DFT results

TcClF3 [P63/m]
functional: r2SCAN+rVV10
total magnetic moment per atom: 0.00 μ_B/atom

NaInGe [No. 129]
functional: r2SCAN
heat of formation: -0.16 eV atom⁻¹

Mn3ReN4 [No. 23]
functional: r2SCAN
volumetric mass density: 7.05 g/cm^3
E_compound − E_competing phases: 25 meV atom⁻¹
crystal binding energy relative to isolated atoms: 4.98 eV atom⁻¹
total density of states (TDOS) at EF: 0.10 per eV per atom

FeV3S4Cl4 [Cc]
functional: r2SCAN+D4
total magnetic moment per atom: 0.08 μ_B/atom

Ta3SiBi2 [P-1]
functional: r2SCAN+rVV10
average volume per atom: 22.2 Å3/atom

Li2Ni5MnO8 [No. 63]
functional: r2SCAN+U
volumetric mass density: 5.70 g/cm^3
E_compound − E_competing phases: 37 meV atom⁻¹

Bi2WO7 [Pc]
functional: r2SCAN+rVV10
average volume per atom: 13.2 Å3/atom

Lu2FeRuC2 [No. 47]
functional: r2SCAN
average volume per atom: 15.1 Å3/atom

Mn3IrCu3Te [No. 12]
functional: r2SCAN
total magnetic moment per atom: 0.00 μ_B/atom

KTlBiF6 [No. 143]
functional: derived from G0W0@HSE06
ΔEg (G₀W₀ − HSE06): 1.93 eV

MgBe2N2 [No. 164]
functional: PBEsol
volumetric mass density: 3.08 g/cm^3
E_compound − E_competing phases: -95 meV atom⁻¹

CsMg(BF4)3 [No. 161]
functional: G0W0@r2SCAN
calculated smallest vertical QP gap minus fundamental QP gap (G₀W₀ without e–h interaction): 0.00 eV

Ni2CuSi2 [No. 166]
functional: r2SCAN
average volume per atom: 11.2 Å3/atom

In2SbAs [No. 156]
functional: r2SCAN+rVV10
bulk modulus K: 51 GPa

Co3Rh4Pt [P4/mmm], double counting: fixed, bands: r2scan, kelvin: 600
functional: r2SCAN+DMFT at 600 K with a fixed double counting, paramagnetic
paramagnetic DMFT band gap: 0.0 eV
largest long-lived local moment of the paramagnet along a single axis from dynamical mean-field theory: 1.00 Bohr magnetons
maximum DMFT instantaneous local moment √⟨m_z²⟩: 1.71 Bohr magnetons

RbLiGa2Te4 [P31]
functional: HSE06
heat of formation: -0.75 eV atom⁻¹